Pd2Pt4Cu (C2/m); r2SCAN meta-GGA; modulus of rigidity: 64.0 GPa; Young's modulus: 176 GPa; Poisson's ratio σ: 0.37; calculated density: 17.1 g/cc; modulus of hydrostatic compression: 230 GPa; universal elastic anisotropy index: 0.69
La2MgWO6 (P-1); r2SCAN+U; modulus of rigidity: 53.4 GPa; Young's modulus: 144 GPa; Poisson's ratio σ: 0.34; calculated density: 7.61 g/cc; modulus of hydrostatic compression: 148 GPa; universal elastic anisotropy index: 1.9
Ca2Bi2O7 (Imma); r2SCAN meta-GGA; modulus of rigidity: 69.2 GPa; Young's modulus: 174 GPa; Poisson's ratio σ: 0.26; calculated density: 6.52 g/cc; modulus of hydrostatic compression: 121 GPa; universal elastic anisotropy index: 0.06
WP4O13 (P-1); r2SCAN+rVV10; modulus of rigidity: 27.1 GPa; Young's modulus: 63.9 GPa; Poisson's ratio σ: 0.18; calculated density: 3.78 g/cc; modulus of hydrostatic compression: 23.0 GPa; universal elastic anisotropy index: 4.2
ZnMnF4 (Pnc2); r2SCAN+U; modulus of rigidity: 29.0 GPa; Young's modulus: 78.9 GPa; Poisson's ratio σ: 0.36; calculated density: 4.48 g/cc; modulus of hydrostatic compression: 94.0 GPa; universal elastic anisotropy index: 0.73
SrPt2Au3 (P6/mmm); r2SCAN meta-GGA; modulus of rigidity: 45.2 GPa; Young's modulus: 121 GPa; Poisson's ratio σ: 0.34; calculated density: 14.6 g/cc; modulus of hydrostatic compression: 126 GPa; universal elastic anisotropy index: 0.19
MgTi2 (I4/mmm); r2SCAN meta-GGA; modulus of rigidity: 41.4 GPa; Young's modulus: 105 GPa; Poisson's ratio σ: 0.27; calculated density: 3.53 g/cc; modulus of hydrostatic compression: 77.7 GPa; universal elastic anisotropy index: 5.8
Y2VNi9 (P4/mmm); r2SCAN meta-GGA; modulus of rigidity: 72.7 GPa; Young's modulus: 189 GPa; Poisson's ratio σ: 0.30; calculated density: 8.13 g/cc; modulus of hydrostatic compression: 155 GPa; universal elastic anisotropy index: 0.15
half-Heusler DyPdBi; r2SCAN meta-GGA; modulus of rigidity: 42.8 GPa; Young's modulus: 111 GPa; Poisson's ratio σ: 0.29; calculated density: 10.7 g/cc; modulus of hydrostatic compression: 88.7 GPa; universal elastic anisotropy index: 0.01
La6Si2Te3S (C2/m); r2SCAN+rVV10; modulus of rigidity: 34.9 GPa; Young's modulus: 88.4 GPa; Poisson's ratio σ: 0.26; calculated density: 5.77 g/cc; modulus of hydrostatic compression: 62.5 GPa; universal elastic anisotropy index: 1.6
Mn2CoZnN (P4/mmm); r2SCAN meta-GGA; modulus of rigidity: 88.3 GPa; Young's modulus: 224 GPa; Poisson's ratio σ: 0.27; calculated density: 7.08 g/cc; modulus of hydrostatic compression: 161 GPa; universal elastic anisotropy index: 0.14
HoPt2In (P63/mmc); r2SCAN meta-GGA; modulus of rigidity: 40.0 GPa; Young's modulus: 109 GPa; Poisson's ratio σ: 0.37; calculated density: 14 g/cc; modulus of hydrostatic compression: 138 GPa; universal elastic anisotropy index: 0.24